A Zn atom (bonded to 4 O; 3.83 Å from the defect) at an O vacancy (charge +2; the missing O was bonded to 2 In and 2 Zn; nearest metals Zn at 2.0 Å, In at 2.4 Å, Zn at 2.6 Å, In at 2.9 Å and Zn at 3.3 Å) in amorphous In-Zn oxide (In:Zn = 1:5) was studied in HSE06 on r2SCAN geometries (remark: such values missed their lab check; a learned potential made the glass), where its electric quadrupole interaction constant C_Q(⁶⁷Zn) equals 20.9 MHz.

Within HSE06 on r2SCAN geometries, a Zn atom (bonded to 4 O; 3.92 Å from the defect) at an O vacancy (charge 0; the missing O was bonded to 1 Ga and 3 Zn; nearest metals Zn at 1.4 Å, Zn at 1.8 Å, Zn at 1.9 Å, Ga at 3.0 Å and Zn at 3.4 Å) in amorphous ternary oxide containing gallium and zinc in a mole ratio of 1 to 5 (remark: such values missed their lab check; a learned potential made the glass; includes a lasting rearrangement of the glass) is found to have an electric quadrupole interaction constant C_Q(⁶⁷Zn) of 19.4 MHz.